First-principles data

Q: What does r2SCAN give for Y2PdZn16 (R3m)?
A: The crystallographic density D_x is 7.49 g/cc, the energy above the lowest-energy combination of other phases is -2 meV atom⁻¹, the cohesive energy is 2.21 eV per atom and the density of states at the Fermi energy is 0.33 per eV per atom.

Q: What does r2SCAN give for YAlGeTe (P-3m1)?
A: The crystallographic density D_x is 4.83 g/cc, the energy above the lowest-energy combination of other phases is 72 meV atom⁻¹, the cohesive energy is 4.31 eV per atom and the density of states at the Fermi energy is 0.18 per eV per atom.

Task: estimate the r2SCAN+U+rVV10 result for Cu3(BO3)2 (P-1).
Answer: crystallographic density D_x 4.69 g/cc and energy above the lowest-energy combination of other phases 110 meV atom⁻¹

Task: estimate the r2SCAN+U result for tetragonal Mg13Ni4VO18 (P4/nmm, No. 129).
Answer: crystallographic density D_x 4.41 g/cc and energy above the lowest-energy combination of other phases 33 meV atom⁻¹

Task: estimate the r2SCAN result for HfTa7Pt8Ga8 (F-43m).
Answer: crystallographic density D_x 13.45 g/cc, energy above the lowest-energy combination of other phases 25 meV atom⁻¹, cohesive energy 6.14 eV per atom and density of states at the Fermi energy 0.59 per eV per atom

Task: estimate the r2SCAN+rVV10 result for rhombohedral TlInSe2 (R-3m, No. 166).
Answer: crystallographic density D_x 7.42 g/cc, energy above the lowest-energy combination of other phases 16 meV atom⁻¹ and cohesive energy 3.25 eV per atom
Experimentally, TlInSe2 (tetragonal, I4/mcm) has a density of 7.18 g/cm³ (single crystal, 293 K).

Task: estimate the r2SCAN result for Ruddlesden-Popper Sr2FeO4.
Answer: crystallographic density D_x 5.37 g/cc, energy above the lowest-energy combination of other phases -22 meV atom⁻¹, cohesive energy 5.33 eV per atom and density of states at the Fermi energy 0.11 per eV per atom

Q: What does r2SCAN give for monoclinic AuCrTe4 (P2_1/c, No. 14)?
A: The crystallographic density D_x is 7.95 g/cc, the energy above the lowest-energy combination of other phases is 94 meV atom⁻¹, the cohesive energy is 2.83 eV per atom and the density of states at the Fermi energy is 0.26 per eV per atom.